DFT results

Task: estimate the r²SCAN result for BaMg3Ag in P21/m, #11.
Answer: plasma frequency 3.55 eV, rms Fermi velocity 5.29 ×10⁵ m/s, resistivity times mean free path 22.3 ×10⁻¹⁶ Ω m², lowest plasma frequency 3.47 eV, highest plasma frequency 3.64 eV and resistivity times mean free path along best axis 21.6 ×10⁻¹⁶ Ω m²

Task: estimate the r²SCAN result for Sc3CSb in Cmmm.
Answer: nearest neighbours (Sc–C) 2.23 Å and nearest neighbours (Sc–Sb) 3.13 Å